First-principles data

- non-crystalline In–Ga–Zn oxide with [In]:[Ga]:[Zn] = 3:2:1, O atom (bonded to 3 In and 1 Zn; 3.93 Å from the defect) at an O vacancy with one H 2.0 Å away (charge -1; as H on metal; the missing O was bonded to 3 In and 1 Ga; the metals nearest to the vacant site are Ga at 1.8 Å, In at 1.8 Å, In at 2.2 Å, In at 2.4 Å and Ga at 3.8 Å): r2SCAN (remark: such values missed their lab check; a learned potential made the glass; it may ionize in a larger cell; metals trap two of the electrons, and in HSE06 such forms are almost never as stable as charge +1) quadrupole coupling C_Q of ¹⁷O 3.15 MHz, field-gradient asymmetry η 0.24
- anatase TiO2 [I41/amd], N on O's site, net spin 1 μB at charge +2 and 0 μB at charge +1, in a metastable form at charge +1: HSE06 (remark: one charge is never the lowest (negative U); it has rearranged away from the named sites; a lower electronic state was found; one vibration describes it poorly; such values missed their lab check) Huang Rhys factor (charge +2, from the geometry of charge +1) 53, effective phonon energy (charge +2, along the +2/+1 configuration coordinate) 22 meV, Huang Rhys factor (charge +1, from the geometry of charge +2) 31, effective phonon energy (charge +1, along the +2/+1 configuration coordinate) 36 meV
- quartz (silica) [P3<sub>2</sub>21, No. 154], defect pair of Mg substituting for Si and Sn substituting for Si, spin-1/2 center with charge -1 and roughly C1 symmetry: PBEsol on HSE06 geometries (remark: HSE06, which gave the structure, may spread the hole too far) net spin on all the Mg atoms -0.01 electrons, net spin on all the O atoms 1.00 electrons, net spin on all the Si atoms 0.01 electrons, net spin on all the Sn atoms 0.00 electrons
- GaMe3 adsorbed on hydroxylated α-Al2O3(1-102), with 4.1 terminal OH and 4.1 bridging OH per nm², non-dissociative adsorption, θ = 0.82 nm⁻²: rev-vdW-DF2//r²SCAN+rVV10 (remark: not checked against measurements) adsorption energy (negative if bound) -1.00 eV
- vanadium nitride [P-6m2, No. 187], Ti<sub>i</sub> diffusion: r2SCAN Bader charge of Ti (at the transition state) 1.34 e, magnetic moment of Ti (at the transition state) 0.06 μB, relaxation volume (at the transition state) 20.2 Å³, shortest Ti-N distance (at the transition state) 1.92 Å, shortest Ti-V distance (at the transition state) 2.04 Å
- interstitially incorporated Mg in amorphous Ru<sub>80</sub>P<sub>20</sub>, inserted into the largest voids, then relaxed, average over sites: PBEsol on r²SCAN geometries (remark: not checked against measurements; a learned potential made the glass) solution energy (against bulk Mg) 0.51 eV
- Si(001)-(2×1):H surface, apart from the reacting sites, reaction PHC(CH3)3* → PH2* + CH2C(CH3)2(g) (β-hydride elimination; the group's β H atom goes to the P atom that bore the alkyl) at the two atoms of one dimer (Si-PHC(CH3)3 and Si-H), 2.36 nm² surface cell: RPBE//r²SCAN+rVV10 (remark: not checked against measurements) reaction energy (to the separated products) 0.21 eV, reaction energy (to the adsorbed products, before desorption) 0.41 eV, desorption energy of the gaseous product -0.20 eV
- one Y atom on a free-standing trigonal-prismatic (1H) MoTe<sub>2</sub> monolayer lacking one Te atom in the upper face and the Te atom directly beneath it: rev-vdW-DF2 on r²SCAN+rVV10 geometries (remark: the same calculation in r2SCAN+rVV10 missed its lab check; at its deepest site the atom has taken the place of one Mo, which it pushed off) binding energy (at its deepest site, against the free atom, positive if bound) 4.80 eV, energy relative to an adatom on the pristine sheet (at its deepest site) -2.92 eV
- clean Rh(111), Cl atom (in Cl2OW; bonded to W) of reacted WOCl4 (split into Cl2OW (on Rh) and 2 × Cl (on Rh)), 1.01 nm⁻² coverage: RPBE ΔSCF on r²SCAN+rVV10 geometries (remark: its lab check passed, but had no case like this; other products may be lower) core-level Cl 2p3/2 binding energy (from the Fermi level, calibrated to one measured line) 198.72 eV
- amorphous In-Zn mixed oxide with a molar In-to-Zn ratio of 1:1, Zn atom (bonded to 4 O; 2.73 Å from the defect) at an O vacancy (charge +2; the missing O was bonded to 2 In and 2 Zn; nearest metals In at 2.1 Å, In at 2.2 Å, Zn at 2.4 Å, Zn at 2.7 Å and Zn at 3.3 Å): HSE06 on r²SCAN geometries (remark: such values missed their lab check; a learned potential made the glass) quadrupole coupling C_Q of ⁶⁷Zn -34.2 MHz
- gas-phase CH3CH2I activation by RhCl3 through oxidative addition to yield Rh(C2H5)Cl3I: CCSD(T)//ωB97X-D3(BJ) (remark: the same calculation in ωB97M-V missed its lab check on activation energies; a ground state's spin is unsure; backside and radical paths weren't searched; its basis overbinds saddles with such heavy atoms, so the barrier is probably too low) activation enthalpy at 298 K (from separated reactants, triplet path) 18.8 kJ/mol
- V_O + H near the interface of a-HfO<sub>2</sub> on a-InGaZnO<sub>4</sub>, 0.8 Å into the a-InGaZnO<sub>4</sub> from interface 1: r2SCAN (remark: one site in one model; a nearby site is lower; a lower state of another sort isn't counted; includes a wider rearrangement of the stack; a lower structure may be missing; the passivant doesn't stay bonded at the defect; not checked against measurements) binding energy (positive if bound) relative to a free H atom (Fermi level at the VBM of amorphous InGaZnO4) 5.09 eV, binding energy (positive if bound) relative to a free H atom (Fermi level at mid-gap of amorphous InGaZnO4) 4.33 eV, binding energy (positive if bound) relative to a free H atom (Fermi level at the CBM of amorphous InGaZnO4) 3.58 eV
- Al(N(CH<sub>3</sub>)<sub>2</sub>)2Br* on D0₂₃-ZrAl<sub>3</sub>(110) (Al-terminated): r²SCAN+rVV10//rev-vdW-DF2 (remark: the same calculation in rev-vdW-DF2 missed its lab check on binding energies) harmonic free energy of adsorption at 10 Pa (200 °C) -1.62 eV, harmonic free energy of adsorption at 10 Pa (300 °C) -1.30 eV, harmonic free energy of adsorption at 10 Pa (400 °C) -0.98 eV
- copper dialuminide [I4/mcm, No. 140], defect pair of N in an interstitial position and an Al-site vacancy: LAK + defect scattering theory (remark: not checked against measurements) residual resistivity in the dilute limit (averaged over directions) 16.6 μΩ cm per at.%
- 2H-MoTe2 [P63/mmc], interstitial Pd, with the pure elements as reservoirs: rev-vdW-DF2 with HSE06 band edges (remark: a lower state may be missing; not checked against measurements) formation energy with Fermi level in mid gap 0.77 eV, most stable charge with Fermi level in mid gap 0.00 e
- amorphous In-Ga-Zn oxide (In:Ga:Zn = 4:1:1), In atom (with a share of the trapped electrons; neighbours O at 2.15, 2.18, 2.24, 2.27 and 2.30 Å; nearest metal In at 2.86 Å; 3.89 Å from the defect) at interstitial H (charge -1; as a hydroxyl; nearest metals Zn at 2.4 Å, In at 2.6 Å, In at 2.7 Å, In at 3.0 Å and In at 3.3 Å): r²SCAN ΔSCF (remark: not checked against measurements; a learned potential made the glass; metals trap two of the electrons, and in HSE06 such forms are almost never as stable as charge +1; includes a lasting rearrangement of the glass; without the cell's charged background, about 0.2 eV higher per unit of positive charge) core-level In 3d binding-energy shift (relative to its element's mean in the defect-free film) -0.31 eV